DFT results

When SrBaZr₂O₆ (space group P4/mmm) is calculated with rigid-ion Morse (force field) (remark: doubtful), the ΔE vs. Amm2 order is 0.308 meV per atom.